DFT results

With r2SCAN+rVV10, we obtain for In2TaCl6 [I4/mmm] a largest atomic moment of 0.52 μB and a magnetisation of 0.00 T.
Calculations on Li2BaAg2Bi2 [R-3m] with linear response in PBEsol yield an electron-phonon coupling λ of 0.20.
Calculations on DyTaN2 [P63/mmc] with PBEsol, Reuss's bound at 300 K yield a Reuss bulk modulus at 300 K by PBEsol of 261 GPa.
Calculations on ZnBe2I4Cl2 [Ibam] with r2SCAN+rVV10 yield a net magnetic moment of 0.00 μB per atom.
With HSE06 hybrid DFT, we obtain for antifluorite Na2Se [Fm-3m] a formation energy of -1.18 eV per atom. Measurements on Na2Se (Fm-3m) find a formation enthalpy of -341.4 kJ/mol, or -1.179 eV/atom (298 K).
Calculations on Tl2HgBr4 [Pbam] with HSE06 hybrid DFT yield a computed least direct gap of 2.65 eV.
With r2SCAN meta-GGA, we obtain for Li5Ge2 [R-3m] a density of 2.89 g/cm³, an energy above competing phases of 0 meV/atom, a cohesive energy of 2.62 eV/atom and a states at Fermi level of 0.14 per eV per atom.
Calculations on beta-platinum dioxide with r2SCAN meta-GGA yield a density of 11.73 g/cm³, an energy above competing phases of -171 meV/atom and a cohesive energy of 4.41 eV/atom. Experimentally, PtO2 (P-3m1) has a density of 10.2 g/cm³.
Calculations on CaPo6Te2 [P4/nmm] with r2SCAN meta-GGA yield a formation energy of -0.39 eV per atom.
With HSE06 hybrid DFT, we obtain for LiAlSiS4 [I-4] a computed band gap of 4.51 eV.
With r2SCAN meta-GGA, we obtain for Ho2Ni2BeB6 [Cmmm] a formation energy of -0.62 eV per atom.
With r2SCAN+rVV10, we obtain for LaLuCuSbTe2 [Cmcm] a formation energy of -1.22 eV per atom.
With r2SCAN, for the best-conducting or the mean polarisation, we obtain for Ca2MgTl3 [P-3m1] an energy of the lowest plasmon for the best-conducting or the mean polarisation of 10.68 eV.
Calculations on BiCrO3 [R3c] with r2SCAN meta-GGA yield a net magnetic moment of 0.00 μB per atom. Experiment gives BiCrO3 (C2/c) a saturation moment per atom of 0.01 μB (in a saturating field, approximate weak net moment of antiferromagnet, below 120 K).
With r2SCAN meta-GGA, we obtain for calcium thiogallate (CaGa2S4) [I-4] a computed least direct gap of 3.61 eV. Experiment gives CaGa2S4 (orthorhombic, Fddd) a band gap of 4.2 eV.
Calculations on LiCdP [Pnma] with HSE06 hybrid DFT yield a formation energy of -0.44 eV per atom.
Calculations on NaCaPt2P2 [P-6m2] with r2SCAN+rVV10 yield a share of sunlight that a flat surface absorbs of 42 %, a plasmonic quality −ε1/ε2 at 633 nm of 1.01 and a reflectance at 633 nm of 56 %.
Calculations on K2ZnCH6 [Pnma] with HSE06 hybrid DFT yield a computed band gap of 5.35 eV.
With r2SCAN, of the electrons alone, at long wavelengths, we obtain for KZnP [P63/mmc] a birefringence of 0.840 and a refractive index of 2.617.
Calculations on Ac3AlN [Pm-3m] with r2SCAN meta-GGA yield a formation energy of -0.69 eV per atom.
Calculations on NaH2S(SeH) [Cc] with rev-vdW-DF2 yield a formation energy of -0.34 eV per atom.
Calculations on NiAsP [Cc] with HSE06 hybrid DFT yield a computed least direct gap of 1.51 eV.
With DFT (PBEsol), we obtain for tsumoite (bismuth monotelluride) (wavelength: 250, thickness: 10) (remark: only rough, in a semimetal) a ratio of the second-greatest to the greatest of the three principal plasma energies of 1.
Calculations on Rb4Ta3SbO12 [R3m] with G0W0 with spin-orbit coupling yield a computed band gap of 4.27 eV.
With r2SCAN+D4, we obtain for LiCd2Br2Cl3 [P3m1] (remark: without LO-TO splitting) a highest zone-center phonon frequency of 430 cm⁻¹.
With r2SCAN meta-GGA, we obtain for Zr3Ga2 [P4/mbm] a net magnetic moment of 0.00 μB per atom.
With r2SCAN+rVV10, we obtain for ThCN [C2/m] a density of 8.51 g/cm³, an energy above competing phases of 48 meV/atom and a cohesive energy of 7.45 eV/atom.
With anisotropic Eliashberg theory in r2SCAN, we obtain for ErNb3C4 [R-3m] a superconducting temperature by anisotropic Eliashberg theory in r2SCAN of 21.3 K.
With r2SCAN's bands fitted to HSE06's (with spin-orbit coupling), we obtain for Th3P4-type Th3Sb4 (temperature: 600, bands: hse06, carriers: electrons, doping: 19) a band gap of the bands used, in HSE06 with spin-orbit coupling of 0.06 eV.
Calculations on indium telluride chloride (InTeCl) [P213] with r2SCAN+rVV10 yield a computed band gap of 1.79 eV.
Calculations on Na2GeS3 [Pnma] (gap: HSE06, wavelength: 589, thickness: 500) with r2SCAN with independent particles and HSE06's gap, where absorption reaches 1 per μm (remark: 0.43 eV above the gap) yield a photon energy at which absorption reaches 1 per μm of 2.25 eV.
With at 0 K, the Pockels tensor, we obtain for LaBi3O4S2 [C2/m] a largest clamped Pockels coefficient r of 0.00 pm/V, a largest clamped n³r over the permittivity along the field of 0.00 pm/V and a clamped n³r in the best direction of 0.0 pm/V.